Computed values

InBiSb2Te6 (space group C2), ordering with C2 symmetry, 54% of pairs unlike; TM (remark: doubtful: it includes the strain energy of another functional's geometry); formation energy from the elements -0.1 eV/atom
SbSeCl (space group P63mc); rev-vdW-DF2; formation energy from the elements -0.6 eV/atom